PBEsol+DMFT predicts that the Co-Fe-Ni compound CoFe3Ni4 [P4/mmm, no. 123] (shear strain of +3% between the [100] and [001] directions) has a computed bandgap energy of 0.00 eV.
HISS gives the Co-Sn compound CoSn4 [P4/nbm, no. 125] (+1% (001) biaxial strain, out-of-plane dimension fixed) a computed bandgap energy of 0.00 eV.
HSE12s predicts that Pd3TeSSe4 [P3m1, no. 156] has a computed bandgap energy of 0.00 eV.
PBEsol predicts that the rubidium thallium zinc phosphide RbTlZn2P2 [P-3m1, no. 164] has a bulk modulus B0 of 44 GPa.